Simulation summary

compound, symmetry, system, functional, remark, result
a free-standing (001) film of 8 cation layers cut from polar orthorhombic (Pca21) HfO2, -, "polar axis c, in-plane lattice relaxed, with areas as cut, bare, faces named by its polarization as cut", LDA on r²SCAN+rVV10 geometries, "not checked against measurements; the film left that phase as it relaxed, and what it became depends on the search", "surface excess energy per unit area relative to the parent crystal, averaged over both sides 1.591 J/m2; ΔE vs. bulk monoclinic (P21/c) 373.8 meV per cation; E_vac(P+ face) − E_vac(P− face) 0.00 eV"
Si–N bond-breaking reaction between HF2⁻ and a cluster mimicking silicon nitride (SiH(OH)2-NHSiH3) under aqueous conditions, -, "with 3 extra explicit water molecules and 1 M etchant, via an associative route", DLPNO-CCSD(T)/CBS//B3LYP-D4 plus ωB97M-V/SMD solvation, "this method missed its lab check; in ωB97M-V/SMD it lies below a neighboring minimum, so is no barrier from that side", ΔG(separated reactants → Si-N cleavage TS3) at 25 °C -16.3 kJ/mol
homogeneous gas reaction in which MoF6 and Al(CH3)2Cl swap ligands to yield MoClF5 and Al(CH3)2F, -, -, PBE0-D3(BJ)//ωB97X-D3(BJ), not checked against measurements, "ΔHTS (298 K, singlet, step 1 of 2, vs. separated reactants) -6.4 kJ/mol"
gaseous BeF2, -, name: beryllium difluoride, ωB97M-V//ωB97X-D3(BJ), -, F 2p character of the orbital vacated on vertical ionization 100 %; RMS radius of the vertically ionized orbital 1.5 angstrom
α-quartz SiO2, P3221, "interstitial F, charge 0, spin 1/2, about C1 symmetry, nucleus: Si with 4 O at 1.60 to 1.68 Å, 1.68 Å from the atom with the most spin", r²SCAN on HSE06 geometries, -, net spin within the atom's Voronoi cell -0.007 electrons
gaseous HfF2Cl2, -, name: dichlorodifluorohafnium, ωB97M-V//ωB97X-D3(BJ), -, Cl 3p character of the orbital vacated on vertical ionization 97 %; RMS radius of the vertically ionized orbital 2.2 angstrom
InP (F-43m) with a substitutional carbon concentration of 1.2×10²¹ cm⁻³ (6.25% of the phosphorus sublattice), -, "neutral dopants in a periodic supercell, lattice constants fixed at the undoped r2SCAN+rVV10 values, without SOC", TASK on r²SCAN geometries, the same calculation in HSE06 missed its lab check, "calculated energy gap change of the dopant-free host with an equal number of holes in a homogeneous neutralizing background 0.030 eV; blue shift of the absorption edge of the undoped host at the same hole concentration in jellium 0.529 eV; Drude effective mass of the pure host with as many valence-band holes on a homogeneous negative background 0.526 m_e; unscreened plasma frequency ħω_p (undoped host, same hole density, compensating jellium) 1.79 eV"
Si adatom on the Si-terminated (10-10) surface of C40 TaSi2, -, outermost atoms shifted to the lowest-energy configuration found without enlarging the as-cut cell, r²SCAN, not checked against measurements; its lowest form is Si vacancy plus 2 × Si adatom; this form of the face wouldn't be stable in equilibrium, "E_f,eff (300 °C, stoichiometric bulk reference) -0.27 eV"
step from cyclo[C(CCH2)CHCH(O)CHCH]* and O* (initial state) to cyclo[C(CCH)CHCH(O)CHCH]* and OH* (final state) on the Ru(10-11) facet, -, -, rev-vdW-DF2, this method missed its lab check, Ea relative to separately adsorbed reactants 1.35 eV
amorphous InGaZnO4 (cooled at 3 K/ps), -, "In atom (bonded to 6 O at 2.08 to 2.32 Å), defect-free, quenched sample 2", r²SCAN, "such values missed their lab check, which had only other elements; a learned potential made the glass", quadrupole coupling constant C_Q of ¹¹⁵In 184 MHz; asymmetry ηQ of the quadrupole coupling tensor 0.63
the Si adatom on Si-terminated CrB-type ZrSi(010), -, "ideal cut, lowest-energy termination", PBEsol, not checked against measurements, "E_f,eff (300 °C, stoichiometric bulk reference) 0.60 eV"
CH3Br adsorbed on Si-terminated C54-TiSi2(111), -, -, optB88-vdW//rev-vdW-DF2, the same calculation in rev-vdW-DF2 missed its lab check, "adsorbate binding energy (negative = attractive) -0.43 eV; formation energy taking CH4(g), HBr(g) and H2(g) as reference states 0.30 eV"
thin melt-and-quench TiN overlayer on the (110) surface of CsCl-type RuSi, -, "44 atoms/nm² layer, averaged over 2 samples, 96 Å² surface cell", LAK + Boltzmann transport, "the same calculation in r2SCAN missed its lab check on pure metals; a learned potential made the layer; so thin a layer can crystallize, which makes the result depend on the cell; a wider cell would probably scatter more", "diffuse scattering fraction 1 - p (0 for specular scattering) 0.502; dρ/d(1/t) per surface in the thick-film limit, averaged over transport directions 16.24 μΩ cm nm; surface-scattering contribution to the resistivity–thickness product per surface, thick-film limit, current along [001] 13.00 μΩ cm nm; surface-scattering contribution to the resistivity–thickness product per surface, thick-film limit, current along [1-10] 19.54 μΩ cm nm"
(10-10) 180° domain wall in wurtzite Al0.546Sc0.454N, -, "zigzag IDB*, single disorder realization, 216 sites", r²SCAN on r²SCAN+rVV10 geometries, not checked against measurements, γDW 177 mJ/m²; average barrier to domain-wall displacement by one step with the wall constrained to stay planar 203 mJ/m²
"amorphous mixed oxide of indium, gallium and zinc in the atomic proportions 4:1:1", -, "In atom (neighbours O at 2.05, 2.14, 2.16 and 2.25 Å; nearest metal In at 3.38 Å; 1.98 Å from the defect) at an O vacancy (charge +1; the missing O was bonded to 2 In and 1 Ga; nearest metals In at 1.9 Å, In at 2.0 Å, Ga at 2.8 Å, In at 3.2 Å and In at 4.0 Å)", r²SCAN, not checked against measurements; a learned potential made the glass; it may ionize in a larger cell; this method's Ga and In couplings were 30 to 70% too small in two measured radicals; the isotropic part lacks core polarization; this form is never the stable one in HSE06, ¹¹⁵In Fermi contact hyperfine coupling 1488 MHz; principal value of A(¹¹⁵In) with the smallest magnitude 1437 MHz; principal ¹¹⁵In hyperfine coupling constant of intermediate magnitude 1438 MHz; A_max(¹¹⁵In) (hyperfine principal value of largest magnitude) 1587 MHz
interstitial Cl in amorphous In-Ga-Zn-O with an In:Ga:Zn atomic ratio of 2:1:2, -, "site where it sits as a chloride ion in charge state -1, Cl bonded to Zn at 2.57 Å and In at 2.58 Å, EF at the CBM, relative to ½Cl2", DD-PBE0, a learned potential made the glass; not checked against measurements; one site in one model, formation energy of the defect in the -1 charge state -1.67 eV
gas-phase dissociation RuMeCl3⁻ → RuCl3⁻ + CH3, -, -, ωB97M-V//ωB97X-D3(BJ), not checked against measurements; a ground state's spin is unsure, 0 K dissociation energy 1.56 eV
cobalt metal, P63/mmc, "stretched along [2-1-10] with all other stress components relaxed to a constant 4 GPa hydrostatic pressure, stress and strain in excess of their hydrostatic values", PBEsol, -, net magnetic moment M per 2-atom cell at tensile strain ε = 8.4% 3.19 μ_B; net magnetic moment M per 2-atom cell at tensile strain ε = 10% 3.21 μ_B
gas-phase dissociation Me2S2⁻ → CH3SS + CH3⁻, -, parent molecule: dimethyl disulfide, ωB97M-V//ωB97X-D3(BJ), not checked against measurements, 0 K dissociation energy 2.54 eV
cyclo[CH(O)CHCHCHCH] adsorbed on Cu(111), -, -, r²SCAN+rVV10//rev-vdW-DF2, the same calculation in rev-vdW-DF2 missed its lab check, "formation energy taking H2O(g), CH4(g) and H2(g) as reference states 6.85 eV"
gas-phase dissociation GaCp⁺ → Ga + Cp⁺, -, -, ωB97M-V//ωB97X-D3(BJ), not checked against measurements, 0 K dissociation energy 3.77 eV
tungsten mononitride, Pm-3m, "F in an interstitial position, lowest-energy site, F kicks out N and occupies its site, F coordinated by 4 W and 1 N, host N displaced off-lattice, F referenced to gas-phase F2", RPBE on rescaled r²SCAN geometries, "not checked against measurements; the lowest interstitial has a host atom off its site, which may take a high barrier to reach; in the undisturbed crystal it would dissolve less, bind to vacancies much more strongly and perhaps move faster", solution energy E_sol excluding zero-point energy -0.34 eV; energy of solution corrected for zero-point vibrations using r2SCAN frequencies -0.30 eV
"fluorinated monoclinic ZrO2(-111), with 18.0 F per nm²", -, "top Zr atom (originally bonded to already come out onto the surface, 6.4 Å from its site, and has 6 F) carrying 4 OCH3 (the surface has 4 F fewer), in a rebuilt form of the surface, 1.33 nm² cell", r²SCAN+rVV10, "includes a rearrangement of the surface; the surface has many rebuilt forms, and lower ones may exist; the surface is metastable, as it has a lower form", atomic charge of Zr from Bader analysis 2.68 e; total Bader charge of the ligands -2.42 e; distance the Zr atom is displaced outwards -0.61 angstrom; minimum Zr-surface bond length 2.39 angstrom; number of surface bonds retained by the Zr atom 1
polar orthorhombic (Pca21) Hf0.5Zr0.5O2 with Y on 6.25% of the cation sites and compensating vacancies on 1.56% of the O sites, -, "(001) film at +3% biaxial strain, one quasi-random Hf15Zr15Y2O63 cell", r²SCAN+rVV10, -, mean net Bader charge of Y 2.25 e; mean net Bader charge of Hf 2.73 e; mean net Bader charge of Zr 2.69 e; mean net Bader charge of O -1.36 e
an isolated pair of neutral Si and Y atoms, -, "lowest electronic state found, relative to the separate atoms", scalar-relativistic MP2, "not checked against measurements; less sure, as one determinant describes the pair poorly", interaction energy at a separation of 1.5 Å 13.11 eV; interaction energy at a separation of 1.6 Å 8.169 eV
"H-terminated Si(100)-(2×1), one H per surface dimer atom", -, "GeCl4 adsorbed, slab cell with a surface area of 1.18 nm²", r²SCAN+rVV10, -, closest approach of the molecule's Ge to any surface H atom 3.10 angstrom
reaction H2O* + O* → 2 OH* on Ni-terminated δ-Ni2Si(100) (axes b < a < c), -, -, rev-vdW-DF2, not checked against measurements, ΔEr (each adsorbed species calculated separately) -0.39 eV
amorphous indium zinc oxide with an atomic In:Zn ratio of 1:2, -, "O atom (bonded to 3 In and 1 Zn at 2.06 to 2.22 Å), sample 1, generated by quenching, no defect introduced", r²SCAN, such values missed their lab check; a learned potential made the glass, ¹⁷O quadrupolar coupling constant C_Q 2.49 MHz; asymmetry ηQ of the quadrupole coupling tensor 0.46
wurtzite ZnO, P63mc, "As on Zn's site, charge +2, spin 1/2, about C3v symmetry, nucleus: Zn with 4 O at 1.96 to 2.03 Å, 5.13 Å from the atom with the most spin", r²SCAN on HSE06 geometries, this charge is never the stable one, ⁶⁷Zn electric quadrupole coupling e²qQ/h 10.3 MHz; net spin within the atom's Voronoi cell 0.003 electrons
Si28B24N54C8H10 model of amorphous SiBCN with 8 at.% hydrogen, -, "reaction B-C + NH3 → B-NH2 + H-C of one molecule with one B-C bond, one representative bond, d(B–C) = 1.57 Å, attacked B bound to 2 N + 1 C, leaving C to 2 B + 2 Si, angles to the bond at C = 108°, 113°, 114°", r²SCAN+rVV10, this method missed its lab check on reaction energies; the glass is a bond-switching model; this glass's gap and easiest reactions may be those of defects, "ΔE_rxn (vs. free molecule + empty glass, negative = favourable) 0.08 eV"
the gas-phase dissociation SiMe2(nPr)⁺ → SiMe2⁺ + nPr, -, -, ωB97M-V//ωB97X-D3(BJ), not checked against measurements, 0 K dissociation energy 4.30 eV
gaseous AlCl2(OH)⁺, -, "doublet, cation of: dichloro(hydroxo)aluminium", ωB97X-D3(BJ), -, ZPVE 0.434 eV; lowest harmonic vibrational frequency 151 1/cm; maximum harmonic vibrational wavenumber 3985 1/cm